DFT results

In3GaAl2N6 (P3m1), -0.8% [11-20] uniaxial strain by PBE => strain averaged over the two transverse directions 0.208 %